tetragonal AlGa2P3 (I-4m2), lattice fixed to that of Ga2AlAs3 / PET-MAD-S 1.6 (machine-learned potential) / isotropic shear modulus μ (Hill approximation): 43.49 GPa / E_Hill: 100.9 GPa / C11: 112.8 GPa / C12: 7.38 GPa / C13: 27.99 GPa / C33: 92.59 GPa
tetragonal Al2CoTi (P4/mmm) / GGA-PBE / density: 4.808 g cm⁻³ / mean nearest-neighbour (NN) spacing: 2.560 angstrom / length of lattice vector a: 2.835 angstrom / unit-cell edge length c: 6.909 angstrom / average distance from the Al site to its 12 nearest neighbors: 2.715 angstrom
trigonal B2NAs (P-3m1) / rVV10 / volume: 11.9 Å3/atom
rhombohedral BiNbLi2O6 (R3), R3 ordering, 50% unlike pairs / PET-OMAD-S (machine-learned potential) / energy measured from that of the R3 ordering with an unlike-pair fraction of 70%: 81.47 meV atom⁻¹
beta-germanium(II) telluride, under biaxial strain of +3% in the (001) plane, other dimensions fixed / GGA-PBEsol / ⟨σ∥⟩ (tension positive): 4.218 GPa
cubic ZrHfCaSrO6 (F-43m) / r2SCAN+rVV10 (remark: doubtful) / harmonic mean of the directional hole effective masses: 1.261 m_0
orthorhombic NiSrOTe (Cmcm) / GGA-PBE (remark: doubtful: it includes the strain energy of another functional's geometry) / enthalpy of formation: -1.09 eV atom⁻¹
orthorhombic FeCo (Cmmm), uniaxial strain ∥ [001]: -0.5% / SCAN / mean density of states in a window of roughly ±0.2 eV centred on EF: 0.487 states/eV per atom / mean Fermi velocity ⟨vF⟩: 5.725 10⁵ m/s / electron spin polarization in an energy window around EF: -43.70 % / maximum site-projected spin moment: 2.778 Bohr magnetons / energy relative to the unstrained structure: 0.486 meV atom⁻¹ / applied uniaxial stress (σ > 0 for tension): -1.549 GPa [experiment: unstrained Fe0.5Co0.5 (alloy): ordered moment 2.9 μB (for Fe, neutron diffraction)]
orthorhombic TaBiBa2O6 (Pmm2), uniaxial strain ∥ [001]: +1% / GGA-PBE / harmonic mean of the directional hole effective masses: 1.135 m_0 / energy relative to the unstrained structure: 0.187 meV atom⁻¹ / applied uniaxial stress (σ > 0 for tension): 0.337 GPa
rhombohedral HgCo4Mn2Ge (R-3m) / GGA-PBE / calculated Eg: 0.00 eV
trigonal NbTi (P3m1) / rev-vdW-DF2 (remark: doubtful: it includes the strain energy of another functional's geometry) / enthalpy of formation: 0.16 eV atom⁻¹
cubic CaTiO3 (calcium titanium trioxide) (Pm-3m), lattice fixed to that of CaZrO3 / r²SCAN (remark: doubtful) / me*: 0.71 m_0